Simulation summary

compound & symmetry & system & theory & result & experiment \\
\hline
rock-salt BaSe & Fm$\bar{3}$m & at 1.5 gigapascals & PET-OMAD-S (machine-learned potential) & G$_{VRH}$ 21.35 GPa; E$_{Hill}$ 55.01 GPa; elastic modulus C$_{11}$ 104.7 GPa; elastic modulus C$_{12}$ 12.72 GPa; elastic modulus C$_{44}$ 12.04 GPa; Poisson's ratio ν$_{H}$ in the Hill approximation 0.289 & - \\
hexagonal ordered MoAs$_{0.5}$P$_{0.5}$ & P$\bar{6}$m2 & - & PET-OMAD-S (machine-learned potential) & elastic modulus C$_{44}$ 147.3 GPa; Poisson's ratio ν$_{H}$ in the Hill approximation 0.278; polycrystalline longitudinal sound velocity 6.393 km/s; transverse elastic wave velocity in the polycrystal 3.543 km/s; elastic Debye temperature θ$_{D}$ 477.8 K & - \\
CuAu-type In$_{0.5}$Ga$_{0.5}$P & - & - & PBEsol & volume 23 Å^3/atom & - \\
cubic Ca$_{3}$NSb & Pm$\bar{3}$m & +3.6% [001] uniaxial strain, lateral dimensions fixed & PBE+D3 & total energy per atom referenced to zero strain 11.10 meV/atom; σ$_{uniaxial}$ (tensile > 0) 4.136 GPa & - \\
tetragonal TiHfCN & P4/mmm & - & r2SCAN & elastic Debye temperature θ$_{D}$ 682.0 K & - \\
tetragonal CaNi$_{2}$Si$_{2}$ & I4/mmm & - & r2SCAN & volume 15 Å^3/atom & - \\
half-Heusler MgCuSb & F$\bar{4}$3m & - & PET-OMAD-S (machine-learned potential) & B$_{0}$ 68 GPa & - \\
zircon-type HfSiO$_{4}$ & - & - & PBEsol & ΔH$_{f}$ -3.3 eV atom⁻¹ & formation enthalpy -2050.6 kJ/mol (hafnon (zircon structure), 298 K, drop solution calorimetry) \\
tetragonal YGaN$_{2}$ & P$\bar{4}$m2 & - & optB88-vdW & ΔH$_{f}$ -1.0 eV atom⁻¹ & - \\
half-Heusler TiNiSi & - & - & PBEsol & conduction-band effective mass 0.85 mₑ & - \\
cubic ordered K$_{0.25}$Li$_{0.75}$Br & Pm$\bar{3}$m & - & PBEsol & volume 25 Å^3/atom & - \\
fcc Au & - & - & r2SCAN & elastic modulus C$_{44}$ 26.14 GPa; unscreened plasma energy averaged over polarisation directions 9.129 eV; ρ$_{0λ}$ averaged over transport directions 8.536 10⁻¹⁶ Ω m²; Poisson's ratio ν$_{H}$ in the Hill approximation 0.443; polycrystalline longitudinal sound velocity 3.097 km/s; transverse elastic wave velocity in the polycrystal 0.992 km/s & C44 42 GPa (fcc), plasma energy 9.1 eV (Drude plasma energy), Poisson's ratio 0.42 (fcc), longitudinal speed of sound 3.24 km/s (approximate), transverse speed of sound 1.18 km/s \\